Calculated properties

When the protolysis reaction ScBr3(g) + (CH3)3CNH2(g) → Sc((CH3)3CNH)Br2(g) + HBr(g) is calculated with collision-limit rate theory on r2SCAN-D4//ωB97X-D3(BJ) (remark: the same calculation in ωB97M-V missed its lab check on rates; no saddle was found, and the real rate may be far lower; the pair may be trapped as a complex), the log10 of an upper bound on the rate constant in cm³ molecule⁻¹ s⁻¹ (100 °C, high-pressure limit) is -22.5, the log10 of an upper bound on the rate constant in cm³ molecule⁻¹ s⁻¹ (200 °C, high-pressure limit) is -20.0, the log10 of an upper bound on the rate constant in cm³ molecule⁻¹ s⁻¹ (300 °C, high-pressure limit) is -18.4 and the log10 of an upper bound on the rate constant in cm³ molecule⁻¹ s⁻¹ (400 °C, high-pressure limit) is -17.2.
When Cd_N in dititanium nitride (Ti2N) in P4_2/mnm, #136 is calculated with optB86b-vdW on r2SCAN geometries (remark: not checked against measurements), the solution energy (against bulk Cd and N2) is 9.53 eV.
When the ligand transfer F* + CCl4 → Cl* + CFCl3, which hands Cl to a top Al atom (originally bonded to 2 O and 2 F) on amorphous Al2O3 surface with an F coverage of 7.2 nm⁻² (lateral cell area of 1.11 nm²) is calculated with r2SCAN+rVV10 (remark: one patch of a glass that a learned potential made; the surface is metastable, as it has a lower form), the zero-point correction to the adsorption energy before reaction is 0.02 eV and the zero-point correction to the reaction energy (from the separated reactants to the separated products) is 0.02 eV.
We ran rev-vdW-DF2//r2SCAN+rVV10 on a neutral Te atom on Si's site in clean Si(001)-2×1, with its top layer of P (2.36 nm² cell) (remark: r2SCAN+rVV10 missed its lab check; includes a rearrangement of the surface) and found that its segregation energy from the ninth atomic layer to the fourth atomic layer (between the dimer rows) (negative if favourable) is -0.33 eV.
When the short-circuited TiN(111)/Pca2_1-Hf0.5Zr0.5O2(001)/TiN(111) heterostructure with each electrode terminated by its Ti plane (8 cation planes thick, ordered alloy, rock-salt TiN strained to fit the film, abrupt single-domain model, polarization counted from cubic fluorite, with 1 O removed for each outermost cation at its top interface, polarized away from the top interface) is calculated with r2SCAN+rVV10 (remark: the same calculation in HSE06 missed its lab check; the film became distorted at an interface), the electron barrier (interface that the polarization points toward) is 0.43 eV.
When polar orthorhombic (Pca21) ZrO2 with Ga on 12.5% of the cation sites and compensating vacancies on 3.12% of the O sites (clamped to the polar phase's (111) plane at +2% biaxial strain, in its own lowest orientation, one quasi-random Zr28Ga4O62 cell) is calculated with r2SCAN+rVV10 (remark: the best-oriented polar phase is strongly distorted), the effective coordination number of Ga is 4.9, the mean bond length of Ga is 1.947 Å, the effective coordination number of Zr is 6.2, the mean bond length of Zr is 2.133 Å, the effective coordination number of O is 3.1 and the mean bond length of O is 2.107 Å.
When one Ne atom in SnO2 (amorphous) (at one cell's bottleneck, in a ring of 6 Sn and 6 O atoms, centred 1.53 Å from the nearest atom of the undisturbed glass, closest contact Ne to O 2.14 Å) is calculated with transition-state theory on r2SCAN+rVV10 (remark: not checked against measurements; a learned potential made the glass; bonds of the glass change; uncertain by an order of magnitude or more; a real film may be far more permeable), the log10 of the permeability in mol/(m s Pa) (that cell's, dilute gas, 25 °C) is -56.1, the log10 of the permeability in mol/(m s Pa) (that cell's, dilute gas, 200 °C) is -40.5 and the log10 of the permeability in mol/(m s Pa) (that cell's, dilute gas, 400 °C) is -32.6.
We ran HSE06 on an In vacancy near the heterointerface of In0.5Ga0.5As grown pseudomorphically on InP(001) (5.1 Å into the In0.5Ga0.5As from interface 1, site bonded to 4 As) (remark: one site in one model; the defect moves or rebonds away from this site; this method missed its lab check) and found that its isotropic Ga-69 hyperfine coupling of the atom with the most spin (charge state 0) is 873.0 MHz.
We ran TASK on an O-vacancy defect close to the Al2O3-on-InAs(001) interface (InAs termination: In) (3.2 Å into the amorphous Al2O3 from interface 2, the lower cation-terminated (001) face of InAs against Al2O3, at a site bonded to 3 Al) (remark: one site in one model; one charge is only metastable; includes a wider rearrangement of the stack; a nearby site is lower; a lower state of another sort isn't counted; a lower structure may be missing; the same calculation in HSE06 missed its lab check) and found that its transition level above valence band of InAs (+2/+1) is 3.50 eV and its transition level above valence band of InAs (+2/0) is 2.00 eV.
We ran r2SCAN on an O atom (bonded to 1 Ga and 3 Zn; 3.59 Å from the defect) at an O vacancy (charge +2; the missing O was bonded to 4 Zn; nearest metals Zn at 2.0 Å, Zn at 2.2 Å, Zn at 2.6 Å, Zn at 2.9 Å and Zn at 3.3 Å) in amorphous Ga-Zn-O with Ga:Zn = 1:5 (remark: such values missed their lab check; a learned potential made the glass) and found that its quadrupole coupling C_Q of ¹⁷O is 1.78 MHz and its field-gradient asymmetry η is 0.66.
When the band of the Si-O stretch of OH bonded to Si (mixed with the motion of the slab's own bonds; bend of OH bonded to Si; the lower in wavenumber of 2 such; 2 modes per cell) at the reacting site after the step O-Hf(C5H5)2Cl* + H2O → O-Hf(C5H5)2(OH)* + HCl (earlier: HfCp2Cl2 binds at O-H and loses Cl as HCl) on hydroxylated (101) face of α-cristobalite SiO2 with 4.9 OH nm⁻² present as single silanols (lateral cell size 1.6 nm²) is calculated with PBEsol (remark: another conformer than in r2SCAN+rVV10; the product may have lower forms), the mean length of the stretching bonds is 1.641 Å.
When Hf on Ga's site next to interstitial O in beta-Ga2O3 in C2/m (charge 0, spin 1/2, on the Ga site with 6 O at a mean 2.00 Å, about C1 symmetry, nucleus: O with 3 Ga at 1.81 to 1.96 Å, 4.41 Å from the atom with the most spin) is calculated with r2SCAN on HSE06 geometries (remark: this charge is never the stable one; in a test radical the isotropic part was over 25% off the all-electron value), the isotropic ¹⁷O hyperfine coupling a is -16.6 MHz and the axial ¹⁷O hyperfine coupling b (A∥ = a + 2b) is -5.47 MHz.
When aqueous-phase scission of the silicon–germanium bond in SiH2(GeH3)-GeH3 (a molecular model for SiGe) by the OH⁻ ion (6 additional explicit water molecules, 1 M etchant, direct pathway without an adduct, not the lowest path found) is calculated with ωB97M-V/C-PCM//B3LYP-D4 (remark: this method missed its lab check; ωB97M-V's barriers for Ge and SiGe are far above those from measured etch rates), the Gibbs energy barrier at 25 °C (largest rise from the reactants or any minimum reached first) is 50.3 kJ/mol.
When the prereactive complex in the gas-phase abstraction reaction of Cl atoms with Zn(C2H5)2 forming Zn(CH3CH)(C2H5) and HCl (S = 1/2) is calculated with PBE0-D3(BJ)//ωB97X-D3(BJ) (remark: not checked against measurements), the enthalpy at 298 K relative to the separated reactants is -214.6 kJ/mol.
When the gas-phase dissociation MgCp(tBu)⁺ → MgCp⁺ + tBu is calculated with ωB97M-V//ωB97X-D3(BJ) (remark: not checked against measurements), the dissociation energy at 0 K is 1.63 eV.
When the reaction Al(CH3)* → Al* + CH3* on Al/Rh-terminated RhAl(110) precovered with 5.9 Al(CH3) per nm² (simulation cell of 1.01 nm² in the surface plane) is calculated with harmonic transition-state theory on rev-vdW-DF2 (remark: this method missed its lab check on clean surfaces' barriers; the layer rearranges into a higher form than its reference, and a lower one may exist; the barrier may be too high, as the path starts above the reactants' lowest state; the saddle has no imaginary mode on a rigid slab), the log10 of the backward rate constant in s⁻¹ (300 °C, per site at unit coverages) is 11.0.